First-principles data

[r2SCAN ΔSCF] InGaZnO4 (space group P2/m), Si on Ga's site next to interstitial O, Ga and Zn ordered in rows, charge -1, on the O site with 2 Ga at 1.89 to 1.90 Å and 2 Zn at 1.99 to 2.34 Å, atom: O with 1 Si at 1.66 Å and 2 Zn at 1.93 to 2.09 Å, part of the defect (remark: such values missed their lab check): O 1s core-level binding energy shift relative to the average over O sites in the perfect crystal = -0.84 eV, O 1s BE shift due to initial-state effects, relative to the pristine bulk value averaged over O sites = -1.27 eV, final-state relaxation contribution to the O 1s BE shift from the perfect-lattice O site average = 0.43 eV
[r2SCAN ΔSCF on r2SCAN+rVV10 geometries] dried amorphous SiO2 surface with strained, exposed Si and a free OH density of 1.4 nm⁻², O atom (bonded to C, and to Si of the surface) of intact adsorbed butanal, adsorption density 0.69 nm⁻² (remark: not checked against measurements; one small patch, and a learned potential made the glass; the surface is metastable, as it has a lower form; at best metastable, as a reacted form is lower; less sure, as electrons probably drifted into a level that the hole pulls down): core-level O 1s binding-energy shift (relative to O bonded to C in gaseous butanal) = 2.37 eV, final-state (screening) part of the O 1s shift (relative to O bonded to C in gaseous butanal) = -1.18 eV